gas-phase protolysis NbCp(CO)4 + CH3OH → Nb(CH3O)(CO)4 + CpH; PBE0-D3(BJ)//ωB97X-D3(BJ) (remark: the same calculation in ωB97M-V missed its lab check on activation energies; the saddle lies below the separated products); activation enthalpy ΔH‡ at 298 K for the singlet pathway from isolated reactants 111.3 kJ mol⁻¹